Calculated properties

1. monoclinic Bi2 In1 Sb1 Se3 Te3 (No. 8): PET-OMat-S+D3(BJ) (machine-learned potential) polycrystalline transverse sound velocity 1.549 km/s, ΘD (elastic) 166.4 K
2. tetragonal Fe1 Ni4 Pt3 (No. 139): EAM (force field) polycrystalline transverse sound velocity 1.887 km/s, ΘD (elastic) 277.0 K
3. cubic Ge7 Si1 (No. 215): DFT (PBEsol) polycrystalline transverse sound velocity 3.187 km/s, ΘD (elastic) 371.3 K
4. triclinic Ge2 O4 S2 Sn1 (No. 1): MACE-MPA-0+D3(BJ) (machine-learned potential) polycrystalline transverse sound velocity 2.083 km/s, ΘD (elastic) 266.1 K
5. orthorhombic Co1 Hf3 Ni1 Si3 (No. 36): SevenNet-l3i5 (machine-learned potential) polycrystalline transverse sound velocity 2.611 km/s, ΘD (elastic) 351.5 K
6. monoclinic Al1 In1 N5 Sc3 (No. 10): PET-MAD-S 1.6 (machine-learned potential) polycrystalline transverse sound velocity 5.216 km/s, ΘD (elastic) 773.8 K
7. monoclinic Cd4 S5 Te1 Zn2 (No. 5): Stillinger-Weber (force field) polycrystalline transverse sound velocity 2.744 km/s, ΘD (elastic) 312.7 K
8. Bi4Se3SI4 (Pm): DFT-LDA polycrystalline transverse sound velocity 1.222 km/s, ΘD (elastic) 130.0 K
9. triclinic Al3 In1 O10 P2 (No. 1): SevenNet-l3i5+D3(BJ) (machine-learned potential) polycrystalline transverse sound velocity 4.086 km/s, ΘD (elastic) 616.6 K
10. monoclinic Ba4 O8 Pb1 Sn1 (No. 10): MACE-MPA-0 (machine-learned potential) polycrystalline transverse sound velocity 2.273 km/s, ΘD (elastic) 288.0 K
11. TiMoWSnS8 (P-1): GFN1-xTB (tight binding) polycrystalline transverse sound velocity 2.103 km/s, ΘD (elastic) 259.4 K
12. rhombohedral Co1 Ni1 O6 Ti2 (No. 146): rigid-ion Morse (force field) (remark: not the ground state) polycrystalline transverse sound velocity 3.978 km/s, ΘD (elastic) 604.0 K
13. cubic As3 Ga4 Sb1 (No. 215): PET-OMat-S (machine-learned potential) polycrystalline transverse sound velocity 2.622 km/s, ΘD (elastic) 294.4 K
14. Y2ScInN4 (Cm): DFT (PBE) polycrystalline transverse sound velocity 3.976 km/s, ΘD (elastic) 551.1 K
15. tetragonal Cr2 Hf5 N8 Ti1 (No. 139): PET-OMat-S (machine-learned potential) polycrystalline transverse sound velocity 3.477 km/s, ΘD (elastic) 519.7 K
16. cubic La3 Sc1 (No. 221): MACE-MPA-0 (machine-learned potential) polycrystalline transverse sound velocity 1.857 km/s, ΘD (elastic) 189.7 K